Within r2SCAN, the Eu-Mg-In compound EuMg6In2 (P4/mmm) (remark: doubtful) is found to have an average DOS within approximately ±0.2 eV of the Fermi level of 0.513 states/eV per atom and a DOS spin polarization near E_F of 29.11 %.

Within r2SCAN, CuCaGeSi2 (I4mm) is found to have an average DOS within approximately ±0.2 eV of the Fermi level of 0.184 states/eV per atom, a direction-averaged Drude plasma frequency of 5.583 eV, an intraband plasma energy for polarisation parallel to the basal plane of 6.617 eV, a Drude plasma energy ħω_p along the c axis of 2.440 eV, a bulk resistivity × MFP, directional mean of 18.54 10⁻¹⁶ Ω m² and a resistivity–mean free path product in the basal plane of 13.73 10⁻¹⁶ Ω m².

Within PBEsol, Ge2Sn3 (Imma) is found to have an average DOS within approximately ±0.2 eV of the Fermi level of 0.111 states/eV per atom, a G_H of 25.83 GPa, a polycrystalline Young's modulus (Hill) of 65.97 GPa, a ν_VRH of 0.277, a Vickers hardness (empirical model) of 3.900 GPa and a polycrystalline longitudinal sound velocity of 3.874 km s⁻¹.

Sc2SbSe (R-3m) was studied in LDA, where its average DOS within approximately ±0.2 eV of the Fermi level equals 0.472 states/eV per atom, its average Fermi velocity equals 4.963 10⁵ m/s, its G_H equals 50.56 GPa, its polycrystalline Young's modulus (Hill) equals 126.7 GPa, its C11 equals 145.2 GPa and its C12 equals 41.91 GPa.

the Pd-Au compound PdAu3 (Pmm2) was studied in LDA (remark: doubtful), where its average DOS within approximately ±0.2 eV of the Fermi level equals 0.393 states/eV per atom and its average Fermi velocity equals 7.567 10⁵ m/s.

Within r2SCAN+SOC, the Ta-Nb-W-Ru compound Ta2NbWRu2 (Cmmm) is found to have an average DOS within approximately ±0.2 eV of the Fermi level of 0.641 states/eV per atom.

Within r2SCAN, the In-Cu compound In5Cu (P-3m1) is found to have an average DOS within approximately ±0.2 eV of the Fermi level of 0.416 states/eV per atom, a direction-averaged Drude plasma frequency of 9.424 eV, an intraband plasma energy for polarisation parallel to the basal plane of 9.427 eV, a Drude plasma energy ħω_p along the c axis of 9.419 eV, a bulk resistivity × MFP, directional mean of 7.995 10⁻¹⁶ Ω m² and a resistivity–mean free path product in the basal plane of 8.073 10⁻¹⁶ Ω m².

Within LDA, L21 InCu2Zr (P = 8 GPa) is found to have an average DOS within approximately ±0.2 eV of the Fermi level of 0.302 states/eV per atom and an average Fermi velocity of 7.295 10⁵ m/s.